Calculated properties

PBEsol predicts that a random distribution of F on the Rh sublattice of cubic Rh-Al compound RhAl (space group No. 221) (Rh-site fraction 24%, overall site fraction 11.8/100) (remark: the lattice partly rebuilt itself on relaxing) has a smallest nearest-neighbour separation between fluorine atoms of 2.15 Å, a d_min(F–Rh) of 2.23 Å, a d_min(F–Al) of 1.77 Å, a smallest nearest-neighbour separation between rhodium atoms of 2.81 Å, a d_min(Rh–Al) of 2.39 Å and a smallest nearest-neighbour separation between aluminum atoms of 2.68 Å.

PBEsol predicts that a random distribution of F on the Ru sublattice of tetragonal Ru-Al compound Ru2Al3 (space group No. 139) (Ru-site fraction 15%, overall site fraction 6.0/100) (remark: many defects may have changed form on relaxing; not fully relaxed) has a smallest nearest-neighbour separation between fluorine atoms of 2.26 Å, a d_min(F–Ru) of 2.22 Å, a d_min(F–Al) of 1.80 Å, a smallest nearest-neighbour separation between ruthenium atoms of 2.92 Å, a d_min(Ru–Al) of 2.36 Å and a smallest nearest-neighbour separation between aluminum atoms of 2.51 Å.

PBEsol predicts that F atoms dispersed at random in the lattice interstices of cubic Al-Sc compound Al3Sc (space group No. 221) (2.9 defects per 100 lattice sites) (remark: the interstitials may not be on their most stable site) has a smallest nearest-neighbour separation between fluorine atoms of 3.97 Å, a d_min(F–Sc) of 2.32 Å, a d_min(F–Al) of 1.84 Å, a smallest nearest-neighbour separation between scandium atoms of 4.01 Å, a d_min(Sc–Al) of 2.73 Å and a smallest nearest-neighbour separation between aluminum atoms of 2.60 Å.